beta-indium monoselenide [P6₃/mmc] (under 0.5 GPa) was studied in MACE-MPA-0+D3(BJ) (machine-learned potential), where its lowest optical phonon at the zone centre (negative if imaginary) equals 16.57 cm⁻¹.

La2ZnZr3O10 [I-4m2] was studied in MACE-MPA-0 (machine-learned potential), where its lowest optical phonon at the zone centre (negative if imaginary) equals -118.3 cm⁻¹.